r2SCAN+rVV10 run on unpassivated silicon (100) in the p(2×2) tilted-dimer structure, surface Si atom (bonded to 3 Si, and to C of the adsorbate; 0.2 Å below the adsorbate-free surface's top heavy atom) beside reacted AlMe3 (split into C2H6Al (on Si) and CH3 (on Si)), 0.85 nm⁻² coverage (remark: other products may be lower) finished: shortest bond length Si-Si = 2.37 Å, longest bond length Si-Si = 2.41 Å, bond length Si-C (to the adsorbate) = 1.88 Å
rev-vdW-DF2 run on dissociation of adsorbed CHOH into adsorbed COH and H on Ni(111) (remark: not checked against measurements) finished: reaction energy (each species adsorbed separately) = -0.74 eV
ωB97X-D3(BJ) run on transition state of the gas-phase reaction Mo(N(CH3)2)4 + cyclo[CH2SiH2CH2SiH2] → Mo(CH2SiH2CH2SiH2N(CH3)2)(N(CH3)2)3, singlet path; second reactant: a molecular model of a carbosilane ring of two Si; surface modeled: a low-k organosilicate (remark: another of the model's groups binds in the highest saddle, which may lie too low) finished: Mo-N distance (breaking bond) = 2.25 Å, Mo-N Mayer bond order (breaking bond) = 0.32, Si-C distance (breaking bond) = 2.07 Å, Si-C Mayer bond order (breaking bond) = 0.73, Mo-C distance (forming bond) = 2.57 Å, Mo-C Mayer bond order (forming bond) = 0.27
r2SCAN on r2SCAN+rVV10 geometries run on OH-terminated α-cristobalite SiO₂(101) bearing 4.9 single Si–OH groups per square nanometer, O atom (in C6H19HfInN3O2; bonded to Hf and In; accepting an H bond from O) of the adsorbed product of the step In-O-H* + Hf(NMe2)4 → In-O-Hf(NMe2)3* + HNMe2 (earlier: InMe3 binds at O-H and loses Me as CH4, then H2O replaces the grafted group's Me with OH, releasing CH4 (twice)), 0.61 nm⁻² coverage (remark: the product may have lower forms) finished: Bader charge of O (ground state) = -1.25 e, Bader charge of O (with the core hole, counting its charge) = -0.76 e, adsorbate's gain of Bader electrons with the core hole (which overstates the charge transfer) = 0.16
CCSD(T)//ωB97X-D3(BJ) run on dissociative electron attachment to gas-phase SiBr₂I yielding I⁻ and SiBr₂ (remark: not checked against measurements) finished: thermochemical threshold energy at 0 K = -1.59 eV
transition-state theory on ωB97M(2)//PBE0-D3(BJ) run on gas-phase reaction La(NMe2)3 + NH3 → La(NH2)(NMe2)2 + HNMe2 (remark: not checked against measurements; the saddle lies below the separated products; the reactants first form a complex; the barrier from the reactants' complex may be much higher) finished: log10 of the rate per molecule in s⁻¹ under 100 Pa of the co-reactant (200 °C) = 6.3, log10 of the rate per molecule in s⁻¹ under 100 Pa of the co-reactant (300 °C) = 5.7, log10 of the rate per molecule in s⁻¹ under 100 Pa of the co-reactant (400 °C) = 5.3
r2SCAN+rVV10 run on m-HfO₂ (110) slab in vacuum (P21/c, 16 cation layers), pristine surface (remark: this method missed its lab check) finished: change from the bulk in the spacing between cation layers 7 and 8 (counted from the surface, mean of both faces) = -0.2 %, change from the bulk in the spacing between cation layers 8 and 9 (counted from the surface, mean of both faces) = 0.1 %
DFT-HSE06 run on beta-Si₃N₄, substitutional iron impurity at the silicon site, charge -1, spin 5/2, about Cs symmetry, nucleus: Si with 4 N at 1.68 to 1.75 Å, 3.01 Å from the atom with the most spin, mean of 3 alike (remark: the isotropic part lacks core polarization) finished: principal ²⁹Si hyperfine value (smallest in size) = -1.60 MHz, principal ²⁹Si hyperfine value (middle in size) = -2.00 MHz, principal ²⁹Si hyperfine value (largest in size) = -3.39 MHz
ωB97M-V//ωB97X-D3(BJ) run on gaseous HfMe(NMe2)2, name: bis(dimethylamido)(methyl)hafnium finished: change in the cation's energy on relaxing from the neutral's geometry = -0.24 eV, change in the anion's energy on relaxing from the neutral's geometry = 0.00 eV
DFT (LDA) run on rs-GaN with 6.25% Si and 2.08% charge-compensating vacancies on the cation sites, relaxed lattice parameters and positions (zero stress), one Ga₄₄Si₃N₄₈ SQS, no configurational averaging (remark: the same calculation in r2SCAN+rVV10 missed its lab check) finished: energy relative to the wurtzite phase = 808.2 meV per formula unit
r2SCAN+rVV10 run on atomic O adsorbed on chlorinated α-Al2O3(0001), with 5.1 terminal Cl and 5.1 bridging OH per nm², adsorbate density 0.73 nm^-2 (remark: at best metastable, as a reacted form is lower in r2SCAN+rVV10; a bond of the surface opens) finished: deformation energy of the surface = 4.01 eV, interaction energy of the deformed adsorbate and surface = -5.72 eV, nonlocal dispersion term of the adsorption energy = -0.11 eV, zero-point energy change on adsorption = 0.10 eV, highest harmonic wavenumber of the adsorbate = 823 cm-1
ωB97M-V//ωB97X-D3(BJ) run on gaseous YCl2(NHMe), name: dichloro(methylamido)yttrium finished: Y 5s share of the extra electron's orbital in the relaxed anion = 45 %, Y 4d share of the extra electron's orbital in the relaxed anion = 26 %, share of the extra electron's orbital in the relaxed anion that lies outside the free atoms' occupied shells = 25 %, root-mean-square radius of the extra electron's orbital in the relaxed anion = 2.4 Å
DFT-r2SCAN run on Ir (Fm-3m), in shear on (110) along [1-10], other stresses relaxed (remark: past the first instability in r2SCAN) finished: strain normal to the plane (at 31.5% shear strain) = -0.6 %
DFT-r2SCAN run on ZrO2 (Pca21), interstitial P (remark: this charge state isn't settled) finished: distance from the P atom to its nearest neighbour, O (charge +5) = 1.69 Å, distance from the P atom to its nearest neighbour, O (charge +3) = 1.57 Å, distance from the P atom to its nearest neighbour, O (charge +1) = 1.66 Å
rev-vdW-DF2 run on CHCH₂CH₂C on Ru(0001) finished: net Bader charge on the adsorbate = -0.76 e, work function change on adsorption (one adsorbate per 1.02 nm²) = -0.64 eV, highest harmonic wavenumber of the adsorbate = 2953 cm-1
r2SCAN+rVV10//rev-vdW-DF2 run on dissociation of adsorbed SiFCH₃ into adsorbed SiCH₃ and F on W(110) (remark: the same calculation in rev-vdW-DF2 missed its lab check) finished: activation barrier from the adsorbed reactant = 0.08 eV
r2SCAN on r2SCAN+rVV10 geometries run on FSG (SiOF) with 7 at.% F (modeled as Si₃₆F₈O₆₈), reaction Si-F + H2O → Si-OH + HF of one molecule with one Si-F bond, at one Si–F bond of length 1.59 Å chosen for a low saddle-point energy, with nearest neighbours 1 F and 3 O for the attacked atom and 1 Si for the leaving atom (remark: not checked against measurements; the glass is a bond-switching model) finished: energy of the molecule beside the bond before it reacts (relative to the free gas and the empty glass) = -0.25 eV
LDA on r2SCAN+rVV10 geometries run on wurtzite-phase GaN (0001) layer between two grounded Re (0001) contacts, 8 cation planes thick, hcp Re strained to fit the film, abrupt single-domain model (remark: the same calculation in HSE06 missed its lab check; a band edge may be pinned at the Fermi level; in GaN, electron barriers came out too high and hole barriers too low) finished: electron barrier (interface that the polarization points away from) = 0.15 eV, electron barrier (interface that the polarization points toward) = 1.03 eV, hole barrier (interface that the polarization points away from) = 1.79 eV, hole barrier (interface that the polarization points toward) = 0.92 eV
HSE06 ΔSCF run on amorphous HfO₂ film on amorphous In₂O₃, O atom (bonded to 3 In at 2.03 to 2.10 Å; 1.6 Å into the amorphous In2O3 from the interface) in a stack (remark: atoms' shifts narrowly missed their lab check; one small model of the interface) finished: core-level O 1s binding-energy shift (relative to the mean line inside the amorphous In2O3) = -0.53 eV
scalar-relativistic r2SCAN run on free pair of neutral cobalt and copper atoms, lowest of the calculated electronic states finished: energy of the next electron configuration found above the lowest (0.7 Å apart) = 0.49 eV, energy of the next electron configuration found above the lowest (0.8 Å apart) = 0.23 eV, energy of the next electron configuration found above the lowest (0.9 Å apart) = 0.04 eV, energy of the next electron configuration found above the lowest (1 Å apart) = 0.13 eV, energy of the next electron configuration found above the lowest (1.1 Å apart) = 0.17 eV, energy of the next electron configuration found above the lowest (1.2 Å apart) = 0.21 eV
r2SCAN (VASP) run on InP (F-43m), Sb on In's site at the intrinsic stacking fault on (111), charge 0 finished: relaxation volume (far from the fault) = 11.3 Å³
ωB97M-V//ωB97X-D3(BJ) run on gas-phase ion-pair formation e⁻ + HfF(NMe2)3 → HfF(NMe2)2⁺ + NMe2⁻ + e⁻ (remark: not checked against measurements) finished: thermochemical threshold energy at 0 K = 9.61 eV
r2SCAN with HSE06 band edges run on GeSi3 (P-4m2), Nb on Si's site, an ordered alloy, on the 2g site with 2 Si + 2 Ge neighbours at a mean 2.38 Å (remark: a charge may not be stable; such peaks were too low in GaN; this method missed its lab check on levels) finished: emission peak if radiative (electron capture at charge +1) = 0.33 eV
ωB97M(2)//PBE0-D3(BJ) run on gas-phase reaction GaMe2(acac) → GaMe(acac) + Me, acac: acetylacetonato (remark: not checked against measurements) finished: bond dissociation enthalpy at 298 K = 334.8 kJ/mol
ωB97M-V//r2SCAN+rVV10 run on ZnF₂(110) with a single ZnF₂ unit added, reaction Zn* + 2 F* + Sn(acac)2(g) → ZnF(acac)(g) + SnF(acac)(g) at the added Zn atom (originally bonded to 5 F), A = 1.65 nm² per surface cell (remark: r2SCAN+rVV10 missed its lab check on which materials etch) finished: overall reaction energy per atom removed = 1.67 eV
optB88-vdW//r2SCAN+rVV10 run on clean TiN(100), full inhibitor layer of butylphosphonic acid (bound by BuPO3H2 → PC4H10O3* + ½ H2), grafting density 5.6 molecules/nm², 1.78 nm² simulation cell (remark: r2SCAN+rVV10 missed its lab check on layers' densities and losses; its electronic state is in doubt) finished: mean reaction energy per molecule = -3.48 eV, reaction energy of putting back the most weakly held molecule = -3.52 eV
DFT-r2SCAN run on amorphous InGaZnO4 (cooled at 3 K/ps), O atom (bonded to 2 In, 1 Ga and 1 Zn; 2.87 Å from the defect) (the higher in coupling of 2 such) at an O vacancy holding one H (charge +1; as H on metal; the missing O was bonded to 2 In and 1 Ga; nearest metals Ga at 1.9 Å, In at 2.0 Å, In at 2.4 Å, Ga at 3.3 Å and Zn at 3.4 Å) (remark: such values missed their lab check; a learned potential made the glass; the sign means little, as η is near 1) finished: quadrupole coupling C_Q of ¹⁷O = 2.38 MHz, field-gradient asymmetry η = 0.90
r2SCAN+rVV10 run on single Sn atom on freestanding 1T-HfSe₂ monolayer with one Se vacancy in the top Se layer, adsorbed from below (remark: this method missed its lab check) finished: height above the sheet's mid-plane = -3.14 Å
RPBE//rev-vdW-DF2 run on CH3C(C)O adsorbed on Rh(111) (remark: the same calculation in rev-vdW-DF2 missed its lab check) finished: formation energy (against CH4(g), H2O(g) and H2(g)) = 4.21 eV
PBE0-D3(BJ)//ωB97X-D3(BJ) run on the gas-phase ion-pair formation e⁻ + Hf(NMe2)(OH)3 → Hf(NMe2)(OH)2⁺ + OH⁻ + e⁻ (remark: not checked against measurements) finished: thermochemical threshold energy at 0 K = 9.84 eV
r2SCAN+rVV10//rev-vdW-DF2 run on the reaction MoBr2* + H* → MoBr* + HBr* on Mo(110) (remark: this method puts whole depositions too far uphill) finished: reaction energy (each species adsorbed separately) = 2.63 eV
ωB97M-V//r2SCAN+rVV10 run on NiCl₂(101̄4) facet, reaction Ni* + 2 Cl* + 2 Hdmae(g) → Ni vacancy + Ni(dmae)2(g) + 2 HCl(g) (dmae = 2-dimethylaminoethoxide) at a top Ni atom (originally bonded to 5 Cl), A = 1.44 nm² per surface cell (remark: r2SCAN+rVV10 missed its lab check on which materials etch; another spin state is close in energy) finished: overall reaction energy per atom removed = 3.29 eV